DFT results

Q: What does optPBE-vdW give for the Vac_Pd× defect in rhombohedral Pd2AuBi4 [R-3m] (28-atom cell, from the pure elements) (remark: doubtful: it includes the strain energy of another functional's geometry)?
A: The defect formation energy is 0.74 eV.